Calculated properties

At the r2SCAN level, Br6LuNa3 [R3] shows a cell length a of 7.291 Å, a unit cell dimension c of 19.71 Å, a theoretical density of 3.970 g cm⁻³ and an average nearest-neighbour interatomic distance of 2.802 Å.
At the r2SCAN level, Cu2HgGeS2Te2 [C2] shows a cell length a of 12.53 Å, a b lattice parameter of 5.838 Å, a unit cell dimension c of 5.847 Å, a theoretical density of 6.225 g cm⁻³, an average nearest-neighbour interatomic distance of 2.405 Å and a ∠(a, c) of the conventional cell of 116.1 deg.
At the PBEsol level, NbPd8Zr3 [C2/m] (remark: doubtful) shows a cell length a of 10.74 Å.
At the HSE06 level, CdHgS2 [P-4m2] (at 2 GPa) shows a cell length a of 4.136 Å, a unit cell dimension c of 11.66 Å, a theoretical density of 6.279 g cm⁻³, an average nearest-neighbour interatomic distance of 2.528 Å, a shortest Cd–neighbor distance in the first coordination shell of 2.522 Å and a maximum first-shell Cd–neighbour separation r_max of 2.524 Å.
At the HSE06 level, ordered Mg0.25Zn0.75S0.5Te0.5 [C2] (+1.6% strain applied along the [100] axis) shows a cell length a of 13.18 Å, a b lattice parameter of 5.801 Å, a unit cell dimension c of 5.859 Å, a theoretical density of 4.464 g cm⁻³, an average nearest-neighbour interatomic distance of 2.458 Å and a shortest Te–neighbor distance in the first coordination shell of 2.637 Å.
At the PBEsol level, α-cristobalite SiO2 [P41212] shows a cell length a of 5.047 Å, a unit cell dimension c of 7.038 Å, a theoretical density of 2.226 g cm⁻³, an average nearest-neighbour interatomic distance of 1.620 Å and a mean nearest-neighbour (NN) distance of silicon for a coordination number of 4 of 1.620 Å. In the lab, SiO2 (P41212) shows a = 4.96, c = 6.94 Å (α-cristobalite) and a density of 2.26 g/cm³ (cristobalite, X-ray density, phase in fly ash sintered at 1200 C, X-ray diffraction).
According to r2SCAN, AsB5N3P [Imm2] (pressurized to 8 GPa) has a cell length a of 2.836 Å, a b lattice parameter of 2.847 Å, a unit cell dimension c of 20.04 Å, a theoretical density of 4.145 g cm⁻³, an average nearest-neighbour interatomic distance of 1.712 Å and a shortest B–neighbor distance in the first coordination shell of 1.644 Å.
At the PBEsol level, Ga2InN3 [Imm2] ((100)-plane biaxial strain: +1%) shows a cell length a of 3.257 Å, a b lattice parameter of 9.978 Å, a unit cell dimension c of 4.715 Å, a theoretical density of 6.420 g cm⁻³, an average nearest-neighbour interatomic distance of 1.989 Å and a shortest In–neighbor distance in the first coordination shell of 2.134 Å.
At the HSE06 level, InAl3P3Sb [Pmm2] (-1.5% biaxial strain in the (001) plane) shows a cell length a of 4.003 Å, a b lattice parameter of 4.004 Å, a unit cell dimension c of 11.67 Å, a theoretical density of 3.644 g cm⁻³, an average nearest-neighbour interatomic distance of 2.435 Å and a shortest Sb–neighbor distance in the first coordination shell of 2.596 Å.
According to r2SCAN, Al3Ni4Zn [P4/mmm] has a cell length a of 2.860 Å, a unit cell dimension c of 11.44 Å, a theoretical density of 6.764 g cm⁻³ and an average nearest-neighbour interatomic distance of 2.468 Å.
According to r2SCAN, HfScAu8Zn2 [P-1] (at 4.5 GPa) has a cell length a of 4.965 Å, a b lattice parameter of 6.910 Å, a unit cell dimension c of 7.052 Å, a theoretical density of 15.78 g cm⁻³, an average nearest-neighbour interatomic distance of 2.745 Å and a shortest Zn–neighbor distance in the first coordination shell of 2.670 Å.
According to r2SCAN, B3N2P [I-4m2] (pressurized to 5 GPa) has a cell length a of 2.768 Å, a unit cell dimension c of 11.80 Å, a theoretical density of 3.358 g cm⁻³, an average nearest-neighbour interatomic distance of 1.666 Å, a shortest N–neighbor distance in the first coordination shell of 1.626 Å and a maximum first-shell N–neighbour separation r_max of 1.631 Å.